First-principles data

* sodium lithium titanium fluoride (NaLiTiF$_{6}$) in P312, trigonal: r²SCAN mean atomic volume 11.4 Å³ per atom
* ZrNaRb$_{2}$OF$_{5}$ in I4mm, tetragonal: optPBE-vdW mean atomic volume 17.1 Å³ per atom
* B$_{7}$N$_{6}$As in R3m, rhombohedral: r²SCAN DOS within ~0.4 eV of E$_{F}$ 0.055 states/eV per atom
* PdCuPO in P4/nmm: MACE-MPA-0 (machine-learned potential) (remark: without LO-TO splitting) highest phonon wavenumber at q = 0 (without LO–TO splitting) 457 1/cm
* In$_{2}$S$_{2}$Se in I4$_{1}$md, tetragonal: r²SCAN+D4 (remark: doubtful: it includes the strain energy of another functional's geometry) heat of formation -0.72 eV per atom
* Ge$_{2}$Si$_{5}$C in Pmm2, orthorhombic: HSE06 (remark: doubtful) calculated energy gap 0.31 eV
* magnesium lead tin selenide (MgPbSnSe$_{3}$) in P3m1, trigonal: PET-MAD-S 1.6 (machine-learned potential) heat of formation -0.82 eV per atom
* scandium vanadium phosphide (Sc$_{3}$VP$_{4}$) in P3m1, trigonal: HSE06 heat of formation -1.36 eV per atom
* CsNO$_{2}$ in C2, monoclinic: HSE06 (remark: without LO-TO splitting) highest phonon wavenumber at q = 0 (without LO–TO splitting) 1420 1/cm
* W4S3Se5 in P3m1, -1.2% biaxial strain in the (0001) plane: r²SCAN+D3(BJ) a-axis length 3.208 angstrom, c lattice constant 25.78 angstrom, theoretical density 8.864 g/cc, average distance from each atom to its closest neighbor 2.461 angstrom, minimum distance from Se to its nearest neighbors 2.512 angstrom, longest Se bond length in the first coordination shell 2.518 angstrom
* Li3Nb2BiO9 in P-3m1: HSE06 calculated energy gap 3.11 eV
* Sc$_{3}$Sb$_{2}$Se in Immm, orthorhombic, -3.6% [100] uniaxial strain: PET-OMAD-S (machine-learned potential) min. optical phonon freq. at Γ (imag. as negative) 51.61 1/cm